Simulation summary

## AlN(0001) with 3/4 ML of F (1 ML = one per top-layer Al atom), surface Al atom (bonded to 3 N and F; 1.8 Å below the adsorbate-free surface's top heavy atom) beside intact adsorbed H2O, surface concentration Γ = 1.00 nm⁻²
r2SCAN+rVV10 results
remark: the slab has an unscreened polarization field; a bond of the surface opens
shortest bond length Al-N: 1.86 Å
longest bond length Al-N: 1.94 Å
bond length Al-F: 1.92 Å